| Crystal | Space group | Case | Theory | Computed widest DOS gap near the Fermi level EF [eV] | Computed occupied-unoccupied gap [eV] |
|---|---|---|---|---|---|
| Hf3SSe5 | P3m1 | - | HSE06@PBE | 1.256 | 1.256 |
| ordered In0.5Ga0.5O | - | nanosheet | HSE06 | 1.658 | 1.658 |